Computed values

[PET-OMat-S (machine-learned potential)] CdHg₃Sb₄As₄ (No. 160) (remark: doubtful: it relaxed to a cell whose proportions differ from the given one's by over 8%): shear modulus (Hill average) = 8.92 GPa, Young's modulus (Hill average) = 22.74 GPa, elastic constant C11 = 44.38 GPa, elastic constant C12 = 17.62 GPa, elastic constant C13 = 10.15 GPa, elastic constant C33 = 14.38 GPa
[SevenNet-0 (machine-learned potential)] AgGa₂PTe₂ (No. 119): shear modulus (Hill average) = 15.63 GPa, Young's modulus (Hill average) = 41.97 GPa, elastic constant C11 = 65.57 GPa, elastic constant C12 = 26.43 GPa, elastic constant C13 = 37.25 GPa, elastic constant C33 = 70.67 GPa
[PET-OMAD-S+D3(BJ) (machine-learned potential)] Ba₃As₂Bi (No. 189): shear modulus (Hill average) = 14.70 GPa, Young's modulus (Hill average) = 38.65 GPa, elastic constant C11 = 52.77 GPa, elastic constant C12 = 31.83 GPa, elastic constant C13 = 22.93 GPa, elastic constant C33 = 52.49 GPa
[PET-OMat-S+D3(BJ) (machine-learned potential)] MgYNS (No. 123): shear modulus (Hill average) = 80.49 GPa, Young's modulus (Hill average) = 193.8 GPa, elastic constant C11 = 271.2 GPa, elastic constant C12 = 70.26 GPa, elastic constant C13 = 33.58 GPa, elastic constant C33 = 187.8 GPa
[DFT (PBEsol)] beryllium oxide (No. 176): shear modulus (Hill average) = 98.36 GPa, Young's modulus (Hill average) = 248.1 GPa, energy relative to the P42/mnm structure = 53.68 meV/atom, Poisson's ratio (Hill average) = 0.261, longitudinal speed of sound in a polycrystal = 10.93 km/s; vs experiment: BeO (P63mc): shear modulus = 143 GPa (density 2.84 g/cm3, not fully dense), Young's modulus = 345 GPa (ceramic, 99.5% pure), longitudinal speed of sound = 12.16 km/s (298 K); BeO (hexagonal, P63mc): Poisson's ratio = 0.26 (ceramic, 99.5% pure)
[PET-MAD-S 1.6 (machine-learned potential)] ScGaF₆ (No. 225): shear modulus (Hill average) = 49.33 GPa, Young's modulus (Hill average) = 128.3 GPa, elastic constant C11 = 268.0 GPa, elastic constant C12 = 26.45 GPa, elastic constant C44 = 24.33 GPa, Poisson's ratio (Hill average) = 0.300
[MACE-MPA-0 (machine-learned potential)] Rh₄As₄SO₃ (No. 8): shear modulus (Hill average) = 35.44 GPa, Young's modulus (Hill average) = 94.64 GPa, Poisson's ratio (Hill average) = 0.335, longitudinal speed of sound in a polycrystal = 4.499 km/s, transverse speed of sound in a polycrystal = 2.240 km/s, elastic Debye temperature = 300.1 K
[GFN1-xTB (tight binding)] B₄N₂AsP (No. 6): shear modulus (Hill average) = 171.7 GPa, Young's modulus (Hill average) = 407.6 GPa, highest zone-centre vibration of the computed cell = 967.8 cm⁻¹, Poisson's ratio (Hill average) = 0.187, Vickers hardness (empirical estimate) = 25.93 GPa, longitudinal speed of sound in a polycrystal = 10.54 km/s
[HISS] KCO3 (R-3c): shear modulus (Hill average) = 5.64 GPa, Young's modulus (Hill average) = 15.24 GPa, elastic constant C11 = 30.44 GPa, elastic constant C12 = 13.10 GPa, elastic constant C13 = 13.94 GPa, elastic constant C33 = 17.48 GPa
[PBEsol+SOC] FrCsAgAlCl₆ (No. 216): shear modulus (Hill average) = 11.62 GPa, Young's modulus (Hill average) = 31.22 GPa, elastic constant C11 = 44.23 GPa, elastic constant C12 = 27.58 GPa, elastic constant C44 = 14.54 GPa
[DFT (r2SCAN)] Fr₃CsBr₄Cl₄ (No. 38): shear modulus (Hill average) = 4.65 GPa, Young's modulus (Hill average) = 11.94 GPa, highest zone-centre vibration of the computed cell = 235.7 cm⁻¹, energy of mixing from FrBrCl and CsBrCl in the C2/m structure = 0.605 meV/atom, Poisson's ratio (Hill average) = 0.283, longitudinal speed of sound in a polycrystal = 1.956 km/s
[MACE-MPA-0 (machine-learned potential)] Ca3Pd2Au (P4/mmm): shear modulus (Hill average) = 21.95 GPa, Young's modulus (Hill average) = 57.83 GPa, elastic constant C11 = 79.33 GPa, elastic constant C12 = 41.34 GPa, elastic constant C13 = 39.61 GPa, elastic constant C33 = 75.41 GPa
[PET-OMAD-S (machine-learned potential)] Rb₄HgP₂ (No. 166): shear modulus (Hill average) = 6.74 GPa, Young's modulus (Hill average) = 17.69 GPa, elastic constant C11 = 26.19 GPa, elastic constant C12 = 10.44 GPa, elastic constant C13 = 7.87 GPa, elastic constant C33 = 36.61 GPa
[PET-MAD-S 1.6 (machine-learned potential)] TiRhCu₂ (No. 123): shear modulus (Hill average) = 66.77 GPa, Young's modulus (Hill average) = 176.7 GPa, elastic constant C11 = 238.8 GPa, elastic constant C12 = 163.8 GPa, elastic constant C13 = 124.9 GPa, elastic constant C33 = 209.9 GPa
[MACE-MPA-0 (machine-learned potential)] La₃Y₂LuSb₃P₃ (No. 8): shear modulus (Hill average) = 39.65 GPa, Young's modulus (Hill average) = 98.95 GPa, Poisson's ratio (Hill average) = 0.248, longitudinal speed of sound in a polycrystal = 4.437 km/s, transverse speed of sound in a polycrystal = 2.569 km/s, elastic Debye temperature = 278.6 K
[MACE-MPA-0 (machine-learned potential)] LaZnAl₂Si (No. 107): shear modulus (Hill average) = 41.80 GPa, Young's modulus (Hill average) = 107.8 GPa, elastic constant C11 = 131.6 GPa, elastic constant C12 = 57.54 GPa, elastic constant C13 = 64.50 GPa, elastic constant C33 = 130.4 GPa
[PET-OMAD-S (machine-learned potential)] Be2Zn2Se3Te (R3m): shear modulus (Hill average) = 31.40 GPa, Young's modulus (Hill average) = 80.81 GPa, elastic constant C11 = 104.6 GPa, elastic constant C12 = 41.90 GPa, elastic constant C13 = 36.00 GPa, elastic constant C33 = 134.1 GPa
[DFT (PBEsol)] Al₄BAs₄Sb (No. 160): shear modulus (Hill average) = 35.66 GPa, Young's modulus (Hill average) = 91.62 GPa, elastic constant C11 = 114.4 GPa, elastic constant C12 = 47.45 GPa, elastic constant C13 = 40.19 GPa, elastic constant C33 = 157.8 GPa
[PET-MAD-S 1.6 (machine-learned potential)] BaCaSnF₈ (No. 8): shear modulus (Hill average) = 15.91 GPa, Young's modulus (Hill average) = 43.51 GPa, highest zone-centre vibration of the computed cell = 603.6 cm⁻¹, energy of mixing from Ca2SnF8 and Ba2SnF8 in the C2/m structure = 18.71 meV/atom, Poisson's ratio (Hill average) = 0.367, longitudinal speed of sound in a polycrystal = 4.233 km/s
[hybrid DFT (HSE06)] LaAuPb (No. 186): shear modulus (Hill average) = 38.19 GPa, Young's modulus (Hill average) = 96.49 GPa, elastic constant C11 = 128.2 GPa, elastic constant C12 = 62.82 GPa, elastic constant C13 = 38.29 GPa, elastic constant C33 = 92.63 GPa
[PET-MAD-S 1.6 (machine-learned potential)] MoWO5 (Amm2): shear modulus (Hill average) = 74.97 GPa, Young's modulus (Hill average) = 201.9 GPa, Poisson's ratio (Hill average) = 0.346, longitudinal speed of sound in a polycrystal = 7.015 km/s, transverse speed of sound in a polycrystal = 3.400 km/s, elastic Debye temperature = 481.8 K
[DFT (PBEsol)] InGa3SbAs3 (Pm): shear modulus (Hill average) = 34.18 GPa, Young's modulus (Hill average) = 86.10 GPa, highest zone-centre vibration of the computed cell = 255.0 cm⁻¹, energy of mixing from InGa3As4 and InGa3Sb4 in the Pmm2 structure = 18.35 meV/atom, Poisson's ratio (Hill average) = 0.260, Vickers hardness (empirical estimate) = 5.161 GPa
[PET-OMAD-S (machine-learned potential)] RuTi (R-3m): shear modulus (Hill average) = 103.1 GPa, Young's modulus (Hill average) = 265.0 GPa, elastic constant C11 = 396.4 GPa, elastic constant C12 = 110.9 GPa, elastic constant C44 = 82.68 GPa, highest zone-centre vibration of the computed cell = 268.5 cm⁻¹
[DFT (PBEsol)] LuLaN2 (R-3m): shear modulus (Hill average) = 97.49 GPa, Young's modulus (Hill average) = 240.6 GPa, elastic constant C11 = 262.0 GPa, elastic constant C12 = 80.14 GPa, elastic constant C13 = 92.01 GPa, elastic constant C33 = 311.8 GPa